DFT results

compound  symmetry  system  functional  result
Si4GeSn3  Pmm2  -0.8% biaxial strain in the (010) plane  MACE-MPA-0 (machine-learned potential)  lowest optical-branch frequency at the BZ center (negative for an imaginary mode) 63.52 cm⁻¹
tetragonal ZrAu5Sb  No. 123  -  PBEsol  lowest optical-branch frequency at the BZ center (negative for an imaginary mode) 56.90 cm⁻¹; ab-plane electron-phonon resistivity at 300 K 21.56 micro-ohm cm; c-axis electron-phonon resistivity at 300 K 52.13 micro-ohm cm; electron-phonon coupling constant λ 0.503; electron mean free path at 300 K 5.173 nm
Y4SbS3  I4/mmm  -  PBEsol  lowest optical-branch frequency at the BZ center (negative for an imaginary mode) 69.15 cm⁻¹; ab-plane electron-phonon resistivity at 300 K 33.74 micro-ohm cm; c-axis electron-phonon resistivity at 300 K 44.87 micro-ohm cm; electron-phonon coupling constant λ 0.671; electron mean free path at 300 K 3.987 nm
monoclinic ZrS2Br2  No. 12  (001) plane strained biaxially by +2%, remaining dimensions unchanged  rVV10  lowest optical-branch frequency at the BZ center (negative for an imaginary mode) 56.24 cm⁻¹
cubic Nb3WO8  No. 221  -  r²SCAN  lowest optical-branch frequency at the BZ center (negative for an imaginary mode) -141.4 cm⁻¹
monoclinic HfSnS2Se2  No. 8  -4.5% strain along [001], no Poisson relaxation  r2SCAN+D3(BJ)  lowest optical-branch frequency at the BZ center (negative for an imaginary mode) 52.66 cm⁻¹
tetragonal SrHgF4  No. 123  -  PBEsol  lowest optical-branch frequency at the BZ center (negative for an imaginary mode) 83.20 cm⁻¹; one-third of the trace of the high-frequency dielectric tensor 2.912; onset of the high-absorption region (α ≥ 10/μm) 3.840 eV; reflectance (589 nm) 7.826 %; refractive index at 589 nm 1.777; k (589 nm) 0.000
Sr3AsBr3  Pm-3m  on the lattice of Sr3SbBr3  HISS  lowest optical-branch frequency at the BZ center (negative for an imaginary mode) 41.18 cm⁻¹